DFT results

hybrid DFT (HSE06) predicts that ZrSeS in #156 has a computed min. direct gap of 2.06 eV.